DFT results

A N atom occupying an O lattice site (NO) in Sr2Bi2O5 (#11) (2e (0.52, 0.25, 0.75)) was studied in r2SCAN with HSE06 band edges, where its E(3+/2+) - E_VBM equals 0.11 eV, its E_CBM - E(3+/2+) equals 3.10 eV, its E(0/−) - E_VBM equals 1.34 eV and its E_CBM - E(0/−) equals 1.87 eV. Within r2SCAN+U, a neutral vacant Co site (VCo) in ilmenite CoTiO3 (Co-rich) is found to have an energy of formation of 3.88 eV. Within HSE06, a BaMn2As2(101) slab (#139) (terminated by As over Mn, from the bulk band edges) is found to have an ionization potential of 4.94 eV. Within r2SCAN+rVV10 with HSE06 band edges, Mo on Nb's site in K3NbSe4 (Pnma) is found to have a number of unpaired electrons (q = +1) of 0.00, a number of unpaired electrons (q = 0) of 1 and a number of unpaired electrons (q = -1) of 2. Within r2SCAN, a Ca3Au(100) slab (#62) (terminated by Ca over Au) is found to have an E_surf of 0.67 J/m2. Hole self-trapping in Cu2ScGaO4 (#164) was studied in r2SCAN, where its trapping energy equals 0.12 eV. F on O's site in Lu2Sn2O7 (Fd-3m) (site 48f at 0.41 0.12 0.12, in the growth that favours it most) was studied in r2SCAN with HSE06 band edges, where its defect formation energy at mid-gap equals 0.00 eV. a Li8PtO6(10-11) slab (#148) (terminated by Li over O) was studied in r2SCAN, where its calculated Eg,surf equals 2.67 eV.